Simulation summary

- TaNbVRu (space group P4mm): DFT (r2SCAN) optical reflectivity R at 450 nm 55 %, optical reflectivity R at 550 nm 53 %, optical reflectivity R at 633 nm 57 %, optical reflectivity R at 650 nm 58 %
- Ca2RhC2 (space group P-3m1): DFT (r2SCAN) optical reflectivity R at 450 nm 38 %, optical reflectivity R at 550 nm 44 %, optical reflectivity R at 633 nm 32 %, optical reflectivity R at 650 nm 30 %
- Y6Mg5Au (space group Cmmm): DFT (r2SCAN) optical reflectivity R at 450 nm 53 %, optical reflectivity R at 550 nm 53 %, optical reflectivity R at 633 nm 56 %, optical reflectivity R at 650 nm 56 %
- Zr₅PdBi₃ (space group P6₃/mcm, hexagonal): DFT (r2SCAN) optical reflectivity R at 450 nm 45 %, optical reflectivity R at 550 nm 47 %, optical reflectivity R at 633 nm 50 %, optical reflectivity R at 650 nm 51 %
- Pt₂SnSb₃ (space group Pm, monoclinic): DFT (r2SCAN) optical reflectivity R at 450 nm 57 %, optical reflectivity R at 550 nm 53 %, optical reflectivity R at 633 nm 51 %, optical reflectivity R at 650 nm 51 %
- YScCSe (space group P-6m2): DFT (r2SCAN) optical reflectivity R at 450 nm 33 %, optical reflectivity R at 550 nm 39 %, optical reflectivity R at 633 nm 38 %, optical reflectivity R at 650 nm 38 %
- Au₃Ga (space group Cmcm, orthorhombic): DFT (r2SCAN) optical reflectivity R at 450 nm 71 %, optical reflectivity R at 550 nm 73 %, optical reflectivity R at 633 nm 74 %, optical reflectivity R at 650 nm 74 %
- TaV₂Ru (space group F4̄3m, cubic): DFT (r2SCAN) optical reflectivity R at 450 nm 58 %, optical reflectivity R at 550 nm 61 %, optical reflectivity R at 633 nm 67 %, optical reflectivity R at 650 nm 67 %
- MoB3 (space group R-3m): DFT (r2SCAN) optical reflectivity R at 450 nm 52 %, optical reflectivity R at 550 nm 44 %, optical reflectivity R at 633 nm 43 %, optical reflectivity R at 650 nm 43 %
- SrGa₂Ge (space group Pnma, orthorhombic): DFT (r2SCAN) optical reflectivity R at 450 nm 53 %, optical reflectivity R at 550 nm 58 %, optical reflectivity R at 633 nm 59 %, optical reflectivity R at 650 nm 60 %
- Sc₂MgInN (space group P4/mmm, tetragonal): DFT (r2SCAN) optical reflectivity R at 450 nm 46 %, optical reflectivity R at 550 nm 47 %, optical reflectivity R at 633 nm 43 %, optical reflectivity R at 650 nm 43 %
- SnSbSe4 (space group C2/m): r2SCAN+rVV10 optical reflectivity R at 450 nm 34 %, optical reflectivity R at 550 nm 31 %, optical reflectivity R at 633 nm 29 %, optical reflectivity R at 650 nm 29 %
- YCu₄In₈ (space group I4/mmm, tetragonal): DFT (r2SCAN) optical reflectivity R at 450 nm 75 %, optical reflectivity R at 550 nm 76 %, optical reflectivity R at 633 nm 76 %, optical reflectivity R at 650 nm 76 %
- LaPd₂Sn₂ (space group P4/nmm, tetragonal): DFT (r2SCAN) optical reflectivity R at 450 nm 31 %, optical reflectivity R at 550 nm 53 %, optical reflectivity R at 633 nm 57 %, optical reflectivity R at 650 nm 57 %
- Ta₂Co₃Rh₃ (space group Pmmm, orthorhombic): DFT (r2SCAN) optical reflectivity R at 450 nm 62 %, optical reflectivity R at 550 nm 62 %, optical reflectivity R at 633 nm 60 %, optical reflectivity R at 650 nm 60 %
- Zr₅Ru (space group P4/mmm, tetragonal): DFT (r2SCAN) optical reflectivity R at 450 nm 55 %, optical reflectivity R at 550 nm 54 %, optical reflectivity R at 633 nm 53 %, optical reflectivity R at 650 nm 53 %
- Hf₂Ni₆Al (space group P3̄m1, trigonal): DFT (r2SCAN) optical reflectivity R at 450 nm 58 %, optical reflectivity R at 550 nm 60 %, optical reflectivity R at 633 nm 61 %, optical reflectivity R at 650 nm 62 %
- LaSb3 (space group C2/m): r2SCAN+rVV10 optical reflectivity R at 450 nm 57 %, optical reflectivity R at 550 nm 56 %, optical reflectivity R at 633 nm 56 %, optical reflectivity R at 650 nm 56 %
- PrCdTl (space group P6₃/mmc, hexagonal): DFT (r2SCAN) optical reflectivity R at 450 nm 50 %, optical reflectivity R at 550 nm 50 %, optical reflectivity R at 633 nm 50 %, optical reflectivity R at 650 nm 51 %
- CuNb₄S₈ (space group P6₃/mmc, hexagonal): DFT (r2SCAN) optical reflectivity R at 450 nm 39 %, optical reflectivity R at 550 nm 33 %, optical reflectivity R at 633 nm 29 %, optical reflectivity R at 650 nm 28 %
- YZrRhCu (space group F-43m): DFT (r2SCAN) optical reflectivity R at 450 nm 34 %, optical reflectivity R at 550 nm 47 %, optical reflectivity R at 633 nm 49 %, optical reflectivity R at 650 nm 49 %
- PtAg₈Au₂ (space group Immm, orthorhombic): DFT (r2SCAN) optical reflectivity R at 450 nm 58 %, optical reflectivity R at 550 nm 68 %, optical reflectivity R at 633 nm 72 %, optical reflectivity R at 650 nm 74 %
- Pd₃Sb (space group Pmmn, orthorhombic): DFT (r2SCAN) optical reflectivity R at 450 nm 46 %, optical reflectivity R at 550 nm 54 %, optical reflectivity R at 633 nm 56 %, optical reflectivity R at 650 nm 56 %
- Zr2NiGeSi (space group C2/m): DFT (r2SCAN) optical reflectivity R at 450 nm 46 %, optical reflectivity R at 550 nm 47 %, optical reflectivity R at 633 nm 51 %, optical reflectivity R at 650 nm 51 %